First-principles data

Calculations on CuSe2 in P6_3/mmc with DFT (r2SCAN) yield a DOS near EF (about ±0.2 eV) of 0.504 states/eV per atom, a direction-averaged Drude plasma frequency of 4.259 eV, an ωp (basal plane) of 3.980 eV, a bare c-axis plasma frequency ωp,c of 4.768 eV, a directionally averaged resistivity–mean free path product of 15.54 10⁻¹⁶ Ω m² and a basal-plane resistivity scaling figure of merit (ρ0λ) of 17.97 10⁻¹⁶ Ω m². In the lab, CuSe2 (phase not stated) shows a plasma energy of 5.4 eV (approximate, free-carrier part with interband transitions removed, reflectivity Drude-oscillator fit). Calculations on MgTi2C in R3m with HSE12 yield a calculated band gap of 0.0 eV. Calculations on Nb5Ti in C2/m with hybrid DFT (HSE06) yield a wavenumber of the lowest-lying optical phonon at the Brillouin zone centre (negative if imaginary) of 99.91 cm⁻¹. With HISS, we obtain for Zr6PtPd in Pm-3 a volume per atom of 20 Å3/atom.